Computed values

- V_O at the 180° (100) domain wall in orthorhombic Pca2_1 ZrO2, with the tetragonal pattern reversed and the polar layers in register, charge +2, defect at (0.25, 0.75, 0.25) of the non-polar parent's cell, 3-fold O site, one defect per 51 Å² of wall: PBEsol on r²SCAN+rVV10 geometries (remark: not checked against measurements; uncorrected for its images' field, which can attract the wall) size of its energy difference between the two domains 0.002 eV
- gas-phase dissociative electron attachment e⁻ + MoCl2(NMe2) → MoCl(NMe2) + Cl⁻: CCSD(T)//ωB97X-D3(BJ) (remark: not checked against measurements) thermochemical threshold energy at 0 K 0.75 eV
- CO2 dissociation to CO + O on Mo(110) with 7.1 preadsorbed CO per nm², 1.12 nm² cell: RPBE//rev-vdW-DF2 (remark: not checked against measurements) reaction energy (each species adsorbed separately) -1.45 eV
- a-GaZnO (Ga:Zn = 5:1), O atom (bonded to 4 Ga at 1.91 to 2.16 Å), defect-free, quenched sample 1: r²SCAN with semicore states (remark: such values missed their lab check; a learned potential made the glass) quadrupole coupling C_Q of ¹⁷O -2.70 MHz
- gaseous SiCl2(NEt2)⁺, singlet, cation of: dichloro(diethylamido)silicon: ωB97X-D3(BJ) zero-point energy 3.969 eV
- GaP, substitutional chlorine on the phosphorus site (Cl_P): HSE06 (remark: a charge may not be stable) transition level above valence band (0/-2) 2.23 eV, transition level below conduction band (0/-2) 0.03 eV
- Zn4SeS3 (P-43m), As on Se's site, an ordered alloy: DD-RSH-CAM distance from the As atom to its nearest neighbour, Zn (charge 0) 2.43 Å, displacement of the As atom from the lattice site (charge 0) 0.03 Å, distance from the As atom to its nearest neighbour, Zn (charge -1) 2.35 Å, displacement of the As atom from the lattice site (charge -1) 0.01 Å
- gaseous Mo(OH)2, name: dihydroxomolybdenum: binary-encounter-Bethe (BEB) theory on Hartree-Fock orbitals with an ωB97M-V threshold (remark: not checked against measurements; Hartree-Fock's electronic state may differ from DFT's) total electron-impact ionization cross section at 50 eV 7.83 Å², total electron-impact ionization cross section at 70 eV 8.46 Å², total electron-impact ionization cross section at 100 eV 8.47 Å², total electron-impact ionization cross section at 200 eV 7.08 Å², total electron-impact ionization cross section at 500 eV 4.35 Å², total electron-impact ionization cross section at 1000 eV 2.69 Å²
- a-GaZnO (Ga:Zn = 1:5), Zn atom (bonded to 4 O; to 5 O without the defect; 2.71 Å from the defect) at an O vacancy holding one H (charge +1; as H on metal; the missing O was bonded to 4 Zn; nearest metals Zn at 1.7 Å, Zn at 2.1 Å, Zn at 2.7 Å, Zn at 2.7 Å and Ga at 3.2 Å): HSE06 on r²SCAN geometries (remark: such values missed their lab check; a learned potential made the glass) quadrupole coupling C_Q of ⁶⁷Zn 20.8 MHz
- oxygen vacancy near the a-HfO2/a-SiO2 interface, 3.1 Å into the amorphous SiO2 from interface 1, at a site bonded to 2 Si: HSE06 (remark: one site in one model; this method missed its lab check) isotropic Si-29 hyperfine coupling of the atom with the most spin (charge state -1) -1094.9 MHz
- initially bare InP(110), after adsorbing 4.1 HCl per nm², 1.47 nm² cell: r²SCAN+rVV10 mean Bader charge before the modification (surface In bonded to 1 Cl of the added atoms) 0.87 e, mean Bader charge after the modification (surface In bonded to 1 Cl of the added atoms) 1.18 e, mean length of the intact back bonds to P before the modification (surface In bonded to 1 Cl of the added atoms) 2.512 Å, mean length of the intact back bonds to P after the modification (surface In bonded to 1 Cl of the added atoms) 2.542 Å
- monoclinic InGaZnO4 (P2/m, no. 10), complex of a zinc antisite on the gallium site and substitutional hafnium on the indium site (Zn_Ga–Hf_In), with its cations ordered, in its lowest form at each charge: HSEsol (remark: not checked against measurements) lowest principal value of the elastic dipole (positive if it expands the crystal) (charge 0) 0.8 eV, middle principal value of the elastic dipole (positive if it expands the crystal) (charge 0) 1.9 eV, highest principal value of the elastic dipole (positive if it expands the crystal) (charge 0) 2.7 eV